DFT results

Compound & Case & Functional & Remark & Result \\
\hline
clean alpha-Al2O3 (0001) & ordered monolayer of the thiol C8H18S (R-SH → RS* + H*, R = octyl, H* on a surface anion), 3.41 molecules per nm², 2 per cell & r2SCAN+rVV10 on rev-vdW-DF2 geometries & this kind of calculation missed its lab check; such changes were mostly too negative & work function shift relative to the uncoated surface, from the vacuum potential step in the absence of band bending 1.11 eV \\
splitting of chemisorbed HF into fluorine and hydrogen adatoms on Ir(211) pre-covered by fluorine at 14.6 atoms/nm² & 1.09 nm² cell & optB88-vdW//rev-vdW-DF2 & the same calculation in rev-vdW-DF2 missed its lab check on clean surfaces' barriers; the layer rearranges into a higher form than its reference, and a lower one may exist; the layer has a lower arrangement that the search missed; only an estimate, as no saddle converged & reverse Ea relative to isolated adsorbed products 0.46 eV \\
gadolinium-doped AlN, hexagonal BN-like polymorph with planarity enforced, 33.3% cation-site doping & clamped to the wurtzite phase's (0001) plane at -2% biaxial strain, one quasi-random Al32Gd16N48 cell & LDA & not checked against measurements & lattice parameter a 3.260 Å; unit-cell edge c 5.244 Å \\
otherwise H-covered Si(110) & reaction Al(CH3)3(g) → Al(CH3)2* + CH3* (dissociative adsorption) at two bonded surface atoms (bare Si and bare Si), 1.25 nm² cell & HSE06-D3(BJ)//r2SCAN+rVV10 & r2SCAN+rVV10 missed its lab check on barriers; a barrierless path may exist; the saddle may be that of another motion & activation energy with respect to the adsorbed reactant 0.00 eV; energy of the transition state above the separated reactants -0.90 eV; reverse barrier 1.91 eV \\
reaction Si2H5(g) + e⁻ → SiH3SiH(g) + H⁻(g) & - & r2SCAN-D4//ωB97X-D3(BJ) & not checked against measurements & thermochemical reaction threshold ΔE(0 K) 2.60 eV \\
splitting of adsorbed Al(N(CH3)2)Cl2 into surface-bound Al(N(CH3)2)Cl and one chlorine adatom on the Al/Ni-terminated (110) face of NiAl & - & rev-vdW-DF2 & this method missed its lab check & ETS − EIS, with the adsorbed reactant as initial state 0.38 eV; saddle-point energy with respect to the gaseous reactant -1.80 eV \\
m-hafnia & complex formed by Hf-site W and H in an interstitial position (W_{Hf}–H_{i}), in its lowest form at each charge & DD-r2SCAN & not checked against measurements & (+1/0) charge transition level above the VBM 3.97 eV; shift per unit pressure of the (+1/0) defect level measured from the valence band edge, ET − EV -6 meV/GPa; pressure coefficient of EC − ε(+1/0) 14 meV/GPa \\
gas-phase ion-pair formation e⁻ + SiHMe → SiMe⁺ + H⁻ + e⁻ & - & PBE0-D3(BJ)//ωB97X-D3(BJ) & not checked against measurements & thermochemical reaction threshold ΔE(0 K) 9.57 eV \\
the reaction AlHF* → AlH* + F* on W(110) & - & RPBE//rev-vdW-DF2 & this method puts whole depositions too far uphill & ΔrE for separately adsorbed species 1.25 eV \\
rutile stannic oxide & Sn-site Ti (TiSn), neutral, 1e20 defects/cm³, averaged over directions & r2SCAN + T-matrix and Boltzmann transport & this method missed its lab check & lattice thermal conductivity κL at 300 K in the mass-only approximation for defect scattering 42.0 W/mK; lattice thermal conductivity κL at 300 K including only the force-constant perturbation of the defect 42.5 W/mK \\
4H-SiC (P63mc) with Al on 6.25% of the Si sites (3.0×10²¹ cm⁻³) & periodic array of neutral dopants, site beside 4 C (hexagonal), at the undoped r2SCAN lattice, site symmetry 3m, no spin-orbit coupling & TASK on r2SCAN geometries & not checked against measurements; another form is close in energy, and other methods may prefer it & dopant-induced energy shift of the lowest-lying state split from the valence-band edge -0.385 eV; share of the valence-band-edge spectral weight in the lowest split level 20 %; change in energy with doping of the next-to-lowest level arising from valence band edge splitting 0.223 eV; SW of the 2nd-lowest VBM sublevel 78 % \\
wurtzite aluminum nitride & N antisite on the Al site (NAl), net spin 0 μB at charge +2 and 1 μB at charge +1 & DD-r2SCAN & a lower electronic state was found; such values missed their lab check & vertical luminescence energy for conduction-band electron capture, initial defect charge +2 2.26 eV; vertical electron photoionization energy of the defect in charge state +1 6.18 eV; vertical emission energy for radiative capture of a hole by the defect in charge state +1 0.47 eV; vertical photoionization energy for hole emission from charge state +2 4.39 eV \\